At the r²SCAN level, ZnCoSc₄ (C2/c, #15) shows a net spin moment of 0.00 μB per atom.